Calculated properties

r²SCAN+rVV10 predicts that cubic LaAlO<sub>3</sub>(110) on top of tetragonal CdZnTe<sub>2</sub>(100) [zincblende (110)] has a work of separation of 0.412 J/m², a closest atomic contact across the interface of 2.24 Å and an interfacial dipole energy of -0.665 eV.
r²SCAN+rVV10 predicts that cubic YbHg(110) on top of orthorhombic Sc<sub>2</sub>S<sub>3</sub>(001) (remark: this method failed a lab check: work of separation) has a work of separation of 1.66 J/m².
r²SCAN+rVV10 gives rhombohedral ScCl<sub>3</sub>(0001) on top of hexagonal MoTe<sub>2</sub>(0001) a work of separation of 0.262 J/m², a closest atomic contact across the interface of 3.91 Å and an interfacial dipole energy of -0.0549 eV.
r²SCAN+rVV10 gives Fm-3m Au(111) on F-43m GaP(110), fit 3 (remark: this method failed a lab check: work of separation) a work of separation of 1.35 J/m².